Computed values

Task: estimate the rev-vdW-DF2 result for F-precovered Mo(110) (7.1 F per nm²) with adsorbed Si2H6 (1.12 nm² surface supercell) (remark: the layer rearranges into a higher form than its reference, and a lower one may exist; an adsorbate has partly split; an adsorbed state may be short-lived; it may split as it lands).
Answer: shortest interfacial Si–Mo bond, adsorbate Si to surface Mo 2.52 Å, shortest interfacial H–Mo bond, adsorbate H to surface Mo 1.83 Å, longest silicon-hydrogen bond length in the adsorbate 1.72 Å and adsorbate Si–Si bond length 2.80 Å

Task: estimate the rev-vdW-DF2 result for SiHF3 adsorbed on the Si-terminated Mo3Si(110) surface.
Answer: shortest interfacial Si–Mo bond, adsorbate Si to surface Mo 2.52 Å, minimum Si(ads)-Si(surf) bond distance 2.90 Å, shortest interfacial H–Mo bond, adsorbate H to surface Mo 1.78 Å, shortest interfacial F–Mo bond, adsorbate F to surface Mo 2.38 Å, longest fluorine-silicon bond length in the adsorbate 1.69 Å and intra-adsorbate Si–H bond length 1.81 Å